Task: estimate the scalar-relativistic r²SCAN result for a free pair of neutral platinum atoms (lowest electronic state found, the interaction energy over the bare nuclei's repulsion) (remark: not checked against measurements; lacks spin-orbit coupling, which matters here).
Answer: screening function (1.2 Å apart) 0.00173, screening function (1.3 Å apart) 0.00118, screening function (1.4 Å apart) 0.000776, screening function (1.5 Å apart) 0.000493, screening function (1.6 Å apart) 0.000295 and screening function (1.8 Å apart) 6.14e-05

Q: What does rev-vdW-DF2//r²SCAN+rVV10 give for the reaction Al(py)* + 3 F* → Al vacancy + AlF3(py)(g) (py = pyridine) at a top Al atom (originally bonded to 3 F and 3 O) on (0001) surface of fluorinated α-Al2O3, 10.2 F atoms/nm² (in a rebuilt form of the surface, 1.37 nm² cell) (remark: not checked against measurements; a state may be metastable; the starting site has a lower form; the surface has many rebuilt forms, and lower ones may exist)?
A: The desorption energy of the etch product is 4.46 eV.